{"formula": "Rb₂TlAg₂Br₇", "sg": "I4/mmm, #139", "xc": "r²SCAN+rVV10", "states at the Fermi level [per eV per atom]": 0.18}
{"formula": "Li₂CaAl₂Ge₂", "sg": "R3̄m, #166", "xc": "r²SCAN", "states at the Fermi level [per eV per atom]": 0.12}
{"formula": "CaAg4Al6", "sg": "P-6m2", "xc": "r²SCAN", "states at the Fermi level [per eV per atom]": 0.32}
{"formula": "YMnZn₁₁", "sg": "C2/m, #12", "xc": "r²SCAN", "states at the Fermi level [per eV per atom]": 0.22}
{"formula": "PrMn₂Si₂", "sg": "I4/mmm, #139", "xc": "r²SCAN", "states at the Fermi level [per eV per atom]": 0.61}
{"formula": "Zr₄CSb₂P", "sg": "P3̄m1, #164", "xc": "r²SCAN", "states at the Fermi level [per eV per atom]": 0.54}
{"formula": "ZrTiNb₄", "sg": "P2/m, #10", "xc": "r²SCAN", "states at the Fermi level [per eV per atom]": 1.30}
{"formula": "PdF4", "sg": "Cmce", "xc": "r²SCAN+rVV10", "states at the Fermi level [per eV per atom]": 0.39}
{"formula": "La3Pd2Ga3", "sg": "P-62m", "xc": "r²SCAN", "states at the Fermi level [per eV per atom]": 0.74}
{"formula": "PdIn₄", "sg": "P4/mmm, #123", "xc": "r²SCAN", "states at the Fermi level [per eV per atom]": 0.41}
{"formula": "Hf₄Ni₃P₈", "sg": "P4̄m2, #115", "xc": "r²SCAN", "states at the Fermi level [per eV per atom]": 0.28}
{"formula": "CaMn6GaGe5", "sg": "P-6m2", "xc": "r²SCAN", "states at the Fermi level [per eV per atom]": 0.42}
{"formula": "Sr4GaSb4", "sg": "P42/nmc", "xc": "r²SCAN+rVV10", "states at the Fermi level [per eV per atom]": 0.47}
{"formula": "Sc6Co5Ga", "sg": "Immm", "xc": "r²SCAN", "states at the Fermi level [per eV per atom]": 0.45}
{"formula": "YAuZn₄", "sg": "P6̄m2, #187", "xc": "r²SCAN", "states at the Fermi level [per eV per atom]": 0.33}
{"formula": "Ti₅Rh₄Ir", "sg": "P4/mmm, #123", "xc": "r²SCAN", "states at the Fermi level [per eV per atom]": 0.86}